Simulation summary

Formula; Space group; System; Method; Remark; Defect formation energy [eV]
Ge2N4Si; #9; Li_i^0 defect, 28-atom supercell, elemental reference states; PBEsol+D3; doubtful: it includes the strain energy of another functional's geometry; 2.78
FeB-type HfSi; Pnma; neutral B interstitial, 32-atom cell, Hf-rich; DFT (r2SCAN); -; 1.86
C2Hf3N2Ti; #160; N_C^0 defect (next to 3 Hf and 3 Ti), 32-atom supercell, elemental reference states; DFT (r2SCAN); -; -1.61
TiTaSi2; R-3m; neutral Ti-on-Ta antisite, 28-atom cell, from the pure elements; DFT-PBE; -; -0.77
Si4CGe3; Pm; neutral C vacancy (site 2 of 2), 32-atom cell, from the pure elements; PET-OMat-S (machine-learned potential); -; 0.47
MgGa2GeN4; Pmm2; neutral Ga-on-Mg antisite, 32-atom cell, from the pure elements; MACE-MPA-0 (machine-learned potential); -; 1.01
Ba2O6PbTi; #99; V_Ba^0 defect, 30-atom supercell, elemental reference states; DFT-PBE; doubtful; 8.52
GaF3; R-3c; neutral Cu interstitial, 32-atom cell, Ga-rich; DFT-PBE; doubtful; 3.36
MgSe2Zn; #156; H_i^0 defect, 36-atom supercell, elemental reference states; MACE-MPA-0 (machine-learned potential); -; 1.30
InMnO3; #194; In_Mn^0 defect, 30-atom supercell, elemental reference states; DFT (r2SCAN); "not the ground state; doubtful: it includes the strain energy of another functional's geometry"; 1.43
KCl; Immm; neutral Cl vacancy, under -1% of biaxial strain in the (110) plane, 32-atom cell, Cl-rich; DFT-PBEsol; -; 4.48
AsCd2P3; #5; Cd_i^0 defect, 24-atom supercell, elemental reference states; PET-MAD-S 1.6 (machine-learned potential); -; 0.95
FeIP; #31; V_P^0 defect, 24-atom supercell, elemental reference states; MACE-MPA-0 (machine-learned potential); doubtful: it relaxed to a cell whose proportions differ from the given one's by over 8%; 1.12
ScInN2; R-3m; neutral Sc vacancy, 28-atom cell, from the pure elements; DFT-PBE; -; 8.53
Mo2S3Se; Pmn21; neutral Mo vacancy (next to 3 S and 3 Se), 24-atom cell, from the pure elements; MACE-MPA-0 (machine-learned potential); doubtful: it includes the strain energy of another functional's geometry; 4.67
NaCuSe; P4/nmm; neutral Se vacancy, 24-atom cell, from the pure elements; PET-MAD-S 1.6+D3(BJ) (machine-learned potential); -; 3.26
GeN8Si5; #166; V_N^0 defect (next to 4 Si), 28-atom supercell, elemental reference states; DFT-PBE; -; 4.93
Co3MoRh3Ti; #99; V_Mo^0 defect, 32-atom supercell, elemental reference states; DFT-PBEsol; -; 3.59
Al3GaMg2O8; #166; V_Al^0 defect, 28-atom supercell, elemental reference states; r²SCAN+D3(BJ); -; 12.79
InSb-IV; #63; V_In^0 defect (site 2 of 2), indium-rich, 24 atoms/cell; BLYP; doubtful: it includes the strain energy of another functional's geometry; -0.29
2H-CuInO2; #194; V_O^0 defect, 32-atom supercell, elemental reference states; PBE+D3; doubtful: it includes the strain energy of another functional's geometry; 3.66
LaB6; Pm-3m; neutral O interstitial, 28-atom cell, B-rich; DFT-PBEsol; -; 0.19
Al2GaInN4; #111; In_Al^0 defect, 32-atom supercell, elemental reference states; PET-OMat-S (machine-learned potential); -; 3.13
ScInAl2N4; P3m1; neutral In-on-Sc antisite, 32-atom cell, from the pure elements; DFT-PBEsol; -; 3.64
Ge5Si5Sn2; #1; Sn_Si^0 defect (site 1 of 5), 36-atom supercell, elemental reference states; PW91; doubtful: it includes the strain energy of another functional's geometry; 0.22
GeO8Si2Sn; #35; O_i^0 defect, 24-atom supercell, elemental reference states; MACE-MPA-0+D3(BJ) (machine-learned potential); -; 3.03
S2W; -; S_W^0 defect in a sheet, sulfur-rich, 36 atoms/cell; optB88-vdW; doubtful: it includes the strain energy of another functional's geometry; 3.36
BaF4Pd; #140; V_Pd^0 defect, 24-atom supercell, elemental reference states; PW91; -; 2.42
Br3Fe; #148; V_Fe^0 defect, -2.4% biaxial (0001) strain, 32-atom supercell, Fe-rich conditions; rVV10; -; 3.32
B2CoFe3; #42; Fe_Co^0 defect, biaxially strained by +1.6% in the (010) plane (tetragonal {110}), cell of 24 atoms, relative to the elemental phases; MACE-MPA-0 (machine-learned potential); -; 0.03
SnGe9Si6; P3m1; neutral Ge vacancy (site 8 of 9), 48-atom cell, from the pure elements; DFT-PBE; doubtful; 2.78
Bi2O2Te; #139; Bi_Te^0 defect, 25-atom supercell, elemental reference states; DFT-PBE; -; 1.42